DFT results

| Formula | Symmetry | Theory | Result |
|---|---|---|---|
| Li3ScNi2 | P-1 | r²SCAN | density 3.00 g/cm³; energy above competing phases 52 meV/atom; cohesive energy 3.20 eV/atom; states at Fermi level 0.51 per eV per atom |
| tungsten(IV) oxide (WO2) | P63/mmc | HSE06 | computed band gap 1.68 eV |
| NiPd2F6 | P21/c | r²SCAN+U | energy of formation -1.70 eV per atom |
| WCu | Pbcm | r²SCAN | net moment 0.00 μB per atom |